Calculations on Li₂CuSb (P6₃/mmc, #194) with PET-OMAD-S (machine-learned potential) yield a shear modulus (Hill average) of 29.42 GPa, a Young's modulus (Hill average) of 72.43 GPa, an elastic constant C11 of 126.3 GPa, an elastic constant C12 of 43.78 GPa, an elastic constant C13 of 4.84 GPa and an elastic constant C33 of 72.94 GPa. Calculations on InScAl₂N₄ (R-3m, #166) with PET-OMAD-S (machine-learned potential) yield a shear modulus (Hill average) of 140.5 GPa, a Young's modulus (Hill average) of 346.0 GPa, an elastic constant C11 of 432.6 GPa, an elastic constant C12 of 143.5 GPa, an elastic constant C13 of 78.27 GPa and an elastic constant C33 of 465.2 GPa.